Calculated properties

monoclinic ordered Cd$_{0.5}$Zn$_{0.5}$AlInO$_4$ (Cm, no. 8) / optPBE-vdW / energy of mixing from CdZnIn4O8 and CdZnAl4O8 in the R3m structure: 72.60 meV/atom